Simulation summary

P4S6 (P21/m) by DFT-HSE06 => calculated band gap 2.9 eV
GaBe2CuSe4 (I-42m, #121) by DFT-HSE06 => calculated band gap 2.8 eV
InTe3 (Cmcm, #63) by DFT-HSE06 => calculated band gap 0.0 eV
gamma-calcium orthogermanate by DFT-r2SCAN => calculated band gap 4.3 eV
spinel Rh2CoS4 by r2SCANh => calculated band gap 1.3 eV
ZnMg3O4 (Pm-3m, #221), start: r²SCAN by GW (G₀W₀@r2SCAN) => calculated band gap 5.1 eV
ScYSrTe4 (P2/m, #10) by HSE06+D3 => calculated band gap 0.8 eV
TiGe16Si15S48 (P1, #1) by DFT-HSE06 => calculated band gap 2.3 eV